Calculated properties

compound & system & method & remark & result \\
\hline
clean Si(001)-2×1 & reaction H2O(g) → OH* + H* (dissociative adsorption) at neighbouring atoms of two dimers in one row (bare Si and bare Si), 2.36 nm² cell & transition-state theory on HSE06-D3(BJ)//r2SCAN+rVV10 & r2SCAN+rVV10 missed its lab check on barriers; the path was followed in a higher electronic state & base-10 logarithm of the rate constant (s⁻¹) at 1000 °C, with the adsorbed state as the initial state 11.3 \\
Si$_{0.5}$Ge$_{0.5}$(100)-(2×1) surface, each dimer atom capped by one Cl & etch step (*Ge)2GeCl2 → the surface without it + GeCl2(g) (GeCl2 leaving; once the site has reacted with 1 Cl2), at a site where one Ge atom starts bonded to Cl at 2.14, Cl at 2.25, Ge at 2.43, Ge at 2.53 Å, 1.22 nm² cell & transition-state theory on RPBE//r2SCAN+rVV10 & r2SCAN+rVV10 missed its lab check on barriers; a lower path may exist; includes the strain of a crowded layer; one random arrangement of the alloy & log10 of the rate constant for crossing the barrier from the initial state, in s⁻¹, at 25 °C 5.4; log10 of the rate constant for crossing the barrier from the initial state, in s⁻¹, at 250 °C 9.0; log10 of the rate constant for crossing the barrier from the initial state, in s⁻¹, at 600 °C 10.9 \\